1. Na3C4S (space group P3m1, #156): r2SCAN+rVV10 total magnetic moment per atom 0.00 Bohr magnetons per atom
2. Pb4SbP3 (space group P-3): r2SCAN+rVV10 compression modulus 26 GPa
3. WSiC2 (space group P6_3mc, #186): r2SCAN meta-GGA (remark: without spin-orbit coupling) calculated energy gap 0.08 eV
4. (1 0 1)-oriented GaIrTeO6 surface (space group P4_2nm, #102): r2SCAN meta-GGA E_surf 1.22 J m⁻²
5. (1 1 0)-oriented RuBeSi surface (space group I4mm, #107): r2SCAN meta-GGA E_vac − EF 4.47 eV
6. Mg2CdAs2 (space group Fdd2, #43): r2SCAN+rVV10 total magnetic moment per atom 0.00 Bohr magnetons per atom
7. Pr8Ni4O17 (space group C2, #5): r2SCAN+U compression modulus 161 GPa
8. SrPbTi2O6 (space group I4mm), (114) surface: r2SCAN+rVV10 (remark: may be polar) E_surf 1.57 J m⁻²